A surface Si atom (bonded to 3 Si, and to C of the adsorbate; 0.1 Å above the adsorbate-free surface's top heavy atom) beside reacted C2H4 (turned into C2H5 (with H from the slab, on Si)) on Si(111) slab with every first-layer Si singly terminated by H (coverage = 0.87/nm2) was studied in r2SCAN on r2SCAN+rVV10 geometries (remark: other products may be lower), where its Bader charge of Si (ground state) equals 0.84 e and its Bader charge of Si (with the core hole, counting its charge) equals -0.80 e.
the gas-phase reaction Ni(dmp)2 → Ni(dmp) + dmp (dmp: 3-dimethylaminopropyl) was studied in a collision-limit estimate on ωB97M-V//PBE0-D3(BJ) (remark: not checked against measurements; unsure, as CCSD(T) disagrees), where its log10 of an upper bound on the high-pressure rate constant in s⁻¹ (200 °C) equals -9.6, its log10 of an upper bound on the high-pressure rate constant in s⁻¹ (300 °C) equals -3.9 and its log10 of an upper bound on the high-pressure rate constant in s⁻¹ (400 °C) equals 0.1.
P21/c HfO2 co-doped with 3.12% La on the cation sublattice and 1.56% F on the anion sublattice (fully relaxed Hf31LaO63F supercell, one special quasi-random structure) was studied in r2SCAN+rVV10, where its monoclinic angle equals 99.0 degrees and its volume per cation site equals 34.64 Å³.
An In atom (neighbours O at 2.03, 2.16, 2.22 and 2.32 Å; H at 1.89 and 2.45 Å; nearest metal In at 3.13 Å; 1.89 Å from the defect) at an O vacancy holding two H (charge 0; as two H on metals; the missing O was bonded to 2 In and 1 Zn; nearest metals In at 2.0 Å, In at 2.4 Å, Zn at 3.2 Å, Ga at 3.3 Å and Ga at 3.6 Å) in a-InGaZnO4 was studied in DFT-r2SCAN (remark: not checked against measurements; a learned potential made the glass; with the core hole its sign may differ), where its initial-state In 1s binding-energy shift (relative to its element's mean in the defect-free film) equals 0.27 eV and its initial-state In 1s binding-energy shift (relative to the same atom without the defect) equals 0.51 eV.
Within PBE0-D3(BJ)//ωB97X-D3(BJ), the gas-phase ion-pair formation e⁻ + GaH2(NMe3) → GaH(NMe3)⁺ + H⁻ + e⁻ (remark: not checked against measurements) is found to have a thermochemical threshold energy at 0 K of 7.98 eV.
Within r2SCAN+rVV10, the reaction BuNH2 → C4H10N* + H* (by C-H scission, with the H going to the surface's N; BuNH2 = butylamine) on clean TiN(100) (1.16 nm² supercell) is found to have a H-N distance at the transition state (a bond that the reaction forms) of 1.20 Å, a C-H distance at the transition state (a bond that the reaction breaks) of 1.56 Å and a lower bound on the transition state's imaginary frequency of 871 cm-1.
CH2CHCH2* decomposition to CH2CHCH* + H* over Co/Si-terminated CoSi(100) with 13.7 atoms/nm² of predeposited silicon (surface cell area 1.17 nm²) was studied in harmonic transition-state theory on RPBE//rev-vdW-DF2 (remark: the surface itself rearranges; the barrier may be far too high, as the path may not begin at the reactant's lowest pose), where its log10 of the backward rate constant in s⁻¹ (300 °C, per site at unit coverages) equals -2.8.
Within ωB97X-D3(BJ), gaseous Re(O)H (name: hydridooxorhenium) (remark: a ground state's spin is unsure) is found to have a Hirshfeld charge on the Re atom of 0.33 e, a Hirshfeld charge on the O atom of -0.25 e, a Hirshfeld charge on the H atom of -0.08 e, a Hirshfeld spin population on the Re atom of 1.91, a Hirshfeld spin population on the O atom of 0.06 and a Hirshfeld spin population on the H atom of 0.03.
Within optB88-vdW//rev-vdW-DF2, the surface reaction Ta(CH3)(NH)Cl2(a) → Ta(CH3)NCl2(a) + H(a) on the N termination of ε-TaN(10-11) (remark: the same calculation in rev-vdW-DF2 missed its lab check; the barrier may be far too high, as the path may not begin at the reactant's lowest pose) is found to have an activation barrier from the adsorbed reactant of 1.08 eV.
The ligand transfer F* + BCl3 → Cl* + BFCl2, which hands Cl to a top Zr atom (originally bonded to 6 F; already with 2 Cl in place of as many F) on β-ZrF4(100) (1.54 nm² cell) was studied in RPBE//r2SCAN+rVV10 (remark: not checked against measurements; other bonds change too), where its reaction energy (from the separated reactants to the separated products) equals -0.27 eV.
Within rev-vdW-DF2//r2SCAN+rVV10, the reaction Zr* + 4 F* + 4 Hhfac(g) → Zr vacancy + Zr(hfac)4(g) + 4 HF(g) at a top Zr atom (originally bonded to already come out onto the surface, 6.4 Å from its site, and has 6 F) on fluorine-terminated m-ZrO2(-111) with a F surface density of 18.0 nm⁻² (for a reconstructed variant of the surface, lateral cell area 1.33 nm²) (remark: r2SCAN+rVV10 missed its lab check on which materials etch; the surface has many rebuilt forms, and lower ones may exist; the surface is metastable, as it has a lower form) is found to have an overall reaction energy per atom removed of 1.81 eV.
Substitutional S (SC) in diamond (C) was studied in DFT-HSE06, where its distance from the S atom to its nearest neighbour, C (charge -1) equals 1.70 Å and its displacement of the S atom from the lattice site (charge -1) equals 0.30 Å.
the aqueous conversion of [RuO2F2(OH)]⁻ (trigonal bipyramidal, triplet) to [RuO2F2(OH)]⁻ (trigonal bipyramidal, singlet) was studied in LC-ωPBE-D3(BJ)/SMD//B3LYP-D4 with no outer waters (remark: not checked against measurements), where its standard Gibbs energy change at 25 °C equals 17.1 kJ/mol.
Within ωB97M-V//ωB97X-D3(BJ), the dissociation of gaseous AsH2(CF3)⁺ into isomerized AsH(CF3)⁺ and atomic H (remark: not checked against measurements) is found to have a dissociation energy at 0 K of 1.82 eV.
Within TASK, oxygen vacancy near the a-SiO2/a-InGaZnO4 interface (model 2) (2-coordinated site (all Si) in amorphous SiO2, 1.7 Å away from interface 1) (remark: one site in one model; a nearby site is lower; a lower state of another sort isn't counted; includes a wider rearrangement of the stack; not converged with the cell's size; the same calculation in HSE06 missed its lab check) is found to have an effective correlation energy U (charge +1) of -1.16 eV.
Within transition-state theory on rev-vdW-DF2//r2SCAN+rVV10, HfI4 adsorbed on AlN(0001) with 0.75 ML NH2 + 0.25 ML NH3 on the surface Al atoms (1.00 nm² periodic slab, gas held at 10 Pa) (remark: not checked against measurements; the polar slab has an unscreened field) is found to have a log10 of the equilibrium fractional coverage by the intact molecule, ignoring reactions (250 °C) of -3.9.
Within collision-limit rate theory on r2SCAN-D4//ωB97X-D3(BJ), the protolysis reaction RhCl(CO)2(g) + (CH3)3CNH2(g) → Rh((CH3)3CNH)(CO)2(g) + HCl(g) (remark: the same calculation in ωB97M-V missed its lab check on rates; no saddle was found, and the real rate may be far lower; the pair may be trapped as a complex) is found to have a log10 of an upper bound on the rate constant in cm³ molecule⁻¹ s⁻¹ (100 °C, high-pressure limit) of -18.8, a log10 of an upper bound on the rate constant in cm³ molecule⁻¹ s⁻¹ (200 °C, high-pressure limit) of -17.2, a log10 of an upper bound on the rate constant in cm³ molecule⁻¹ s⁻¹ (300 °C, high-pressure limit) of -16.1 and a log10 of an upper bound on the rate constant in cm³ molecule⁻¹ s⁻¹ (400 °C, high-pressure limit) of -15.4.
Within HSE06-D3//r2SCAN+rVV10, SiMe4 adsorbed on bare β-Ga2O3(010) (coverage 0.73 per nm², intact) (remark: not checked against measurements; the surface is metastable, as it has a lower form) is found to have an adsorption energy (negative if bound) of -0.92 eV.
Within r2SCAN+rVV10, Pca21-phase Hf0.5Zr0.5O2 with scandium on 6.25% of its cation sites, 1.56% of its O sites vacant to compensate and a further 3.12% vacant without compensation (unstressed, one Hf15Zr15Sc2O61 SQS, uniform polarization inversion, polar → tetragonal → reversed polar) (remark: not checked against measurements) is found to have a switching barrier of 45.7 meV per formula unit, an energy of the reversed state relative to the start, with the dopants left in place of 11.7 meV per formula unit and a spontaneous polarization (half the charge switched along c) of 49.6 μC/cm².
The reaction O-H* + Hf(NMe2)4 → O-Hf(NMe2)3* + HNMe2 (Hf(NMe2)4 = tetrakis(dimethylamido)hafnium) at a full inhibitor layer of acetic acid (bound by AcOH + OH* → C2H3O2* + H2O; 5.4 per nm²), less one molecule per cell, on amorphous Al2O3 surface with an OH density of 7.2 nm⁻² (1.11 nm² periodic slab, gas held at 10 Pa) was studied in transition-state theory on optB88-vdW//r2SCAN+rVV10 (remark: not checked against measurements; from a constrained structure, not a true saddle; one patch of a glass that a learned potential made; the reference layer relaxed to a lower form; the slab has a lower form; with estimated vibrations), where its log10 of the net rate per site in s⁻¹, ignoring competing reactions (150 °C) equals -19.0, its log10 of the net rate per site in s⁻¹, ignoring competing reactions (250 °C) equals -16.5 and its log10 of the net rate per site in s⁻¹, ignoring competing reactions (350 °C) equals -14.8.
the process GeF4(g) + e⁻ → GeF3(g) + F⁺(g) + 2e⁻ was studied in ωB97M-V//ωB97X-D3(BJ) (remark: not checked against measurements), where its thermochemical threshold energy at 0 K equals 22.63 eV.
The etch step (*N)SiF3 + HF(g) + H2O(g) → *NH + H2O(g) + SiF4(g) (HF breaking the last Si-N back bond, with H2O as the proton's relay; once the site has reacted with 2 HF; the site also has a dative bond to *NH2) on amorphous Si3N4 slab bearing 4.3 NH2 and 4.3 NH per square nanometer of surface (initial d(Si–F) = 1.61, 1.61 and 1.63 Å, d(Si–N) = 1.72 and 2.15 Å at the reacting Si, 1.72 Å bond cleaved, 1.16 nm² supercell) was studied in HSE06-D3(BJ)//r2SCAN+rVV10 with a CCSD(T) cluster correction (remark: r2SCAN+rVV10 missed its lab check on barriers; a higher saddle may lie on the way; its edge-sharing tetrahedra may be unusually reactive; one patch of a glass that a learned potential made; one site of one small amorphous model; the surface is metastable, as it has a lower form), where its activation barrier (from the adsorbed state) equals 1.52 eV, its transition-state energy (relative to the separated reactants) equals 0.55 eV, its reverse barrier (from the adsorbed products) equals 2.27 eV and its overall barrier (largest rise from any state to a later one, desorption included) equals 1.52 eV.
Within harmonic transition-state theory on RPBE//rev-vdW-DF2, the reaction Ir(MeCp)(chd)* + O* → Ir(cyclo[C(CH2)CHCHCHCH])(chd)* + OH* on Ir(111) precovered with 7.4 O per nm² (1.61 nm² cell, chd: 1,3-cyclohexadiene) (remark: an adsorbed state may be short-lived; may be too fast, as any rise to the separated fragments isn't counted) is found to have a log10 of the forward rate constant in s⁻¹ (200 °C, per site at unit coverages) of 5.5, a log10 of the forward rate constant in s⁻¹ (300 °C, per site at unit coverages) of 6.9 and a log10 of the forward rate constant in s⁻¹ (400 °C, per site at unit coverages) of 7.9.
Within ωB97M-V//r2SCAN+rVV10, the reaction HfCl4 → HfCl3* + Cl* at a full inhibitor layer of butylphosphonic acid (bound by BuPO3H2 + OH* → PC4H10O3* + H2O; 3.3 per nm²) on amorphous HfO2 with 6.7 OH per nm² (1.19 nm² cell) (remark: not checked against measurements; a lower path may exist; one patch of a glass that a learned potential made; the top may be a constrained point on the way into the layer) is found to have a transition-state energy (relative to the separated reactants) of -0.40 eV and a shift of the transition-state energy by the inhibitor (inhibited less uninhibited surface, each at its best site) of 2.15 eV.
Within HSE06 + Boltzmann transport with a constant mean free path, hexagonal HfRuSi in P-62m (r2SCAN-optimized geometry) (remark: the same calculation in r2SCAN missed its lab check; so anisotropic that a polycrystal's value can lie far from the mean) is found to have an ordinary weak-field Hall coefficient at 295 K (negative if electron-like) (field along a) of -4.15 ×10⁻¹⁰ m³/C, an ordinary weak-field Hall coefficient at 295 K (negative if electron-like) (field along c) of -10.3 ×10⁻¹⁰ m³/C and an ordinary weak-field Hall coefficient at 295 K (negative if electron-like) (averaged over directions) of -6.20 ×10⁻¹⁰ m³/C.
Within r2SCAN+rVV10, the reaction BCl2* → BCl* + Cl* (decomposition of an adsorbed fragment; the group's Cl moves to a surface Si atom that is two bonds from its site, and its B atom bonds to a surface Ge atom that is two bonds from its site) at the two atoms of one dimer (Si-BCl2 and Si-Cl) on otherwise adsorbate-free Si0.5Ge0.5(001) 2×1 surface, epitaxially strained to Si (−2.0%) (2.36 nm² surface cell) (remark: this method missed its lab check on barriers; a state with two lone dangling bonds may have a lower, spin-polarized form; one random arrangement of the alloy) is found to have an activation barrier (from the start of the path) of 0.68 eV and a reverse barrier of 0.63 eV.
Within HSE06 ΔSCF on r2SCAN+rVV10 geometries, a Si atom (in a molecule with no bond to the surface; bonded to N and 3 C) of intact adsorbed SiMe3(NEt2) on low-cristobalite SiO2 (101) facet terminated by single silanols at 4.9/nm² (coverage = 0.61/nm2) (remark: not checked against measurements) is found to have a core-level Si 2p3/2 binding-energy shift (relative to Si bonded to N and 3 C in gaseous SiMe3(NEt2)) of 0.18 eV.
Within DFT-r2SCAN, an O atom (bonded to 1 In, 1 Ga and 1 Zn; 2.86 Å from the defect) at an O vacancy (charge 0; the missing O was bonded to 3 Ga; nearest metals Ga at 1.4 Å, Ga at 1.6 Å, Ga at 2.1 Å, Ga at 2.8 Å and Ga at 3.4 Å) in amorphous 1:4:1 indium-gallium-zinc oxide (remark: such values missed their lab check; a learned potential made the glass) is found to have a quadrupole coupling C_Q of ¹⁷O of 4.05 MHz and a field-gradient asymmetry η of 0.40.
the SiO⁺ + Br + 2e⁻ channel in electron ionization of gaseous SiOBr was studied in ωB97M-V//ωB97X-D3(BJ) (remark: not checked against measurements), where its thermochemical threshold energy at 0 K equals 12.54 eV.
A Mn atom occupying a Sn lattice site (MnSn) in alpha-SnO was studied in r2SCAN+rVV10 with HSE06 band edges (remark: this method missed its lab check), where its only stable charge equals 0.00 e.
monoclinic (P21/c) Hf0.5Zr0.5O2 with Al on 12.5% of the cation sites and W on 6.25% of the cation sites (stress-free, one quasi-random Hf13Zr13Al4W2O64 cell) was studied in DFT-HSE06 (remark: not checked against measurements), where its computed band gap (counting any defect levels) equals 4.17 eV.
Within PW6B95-D3(BJ)//ωB97X-D3(BJ), the gas-phase abstraction Ru(C2H5)Cp(CO)2 + Cl → Ru(C2H4)Cp(CO)2 + HCl (remark: the same calculation in ωB97M-V missed its lab check on transition metals' reaction enthalpies) is found to have a reaction enthalpy at 298 K of -56.9 kJ/mol.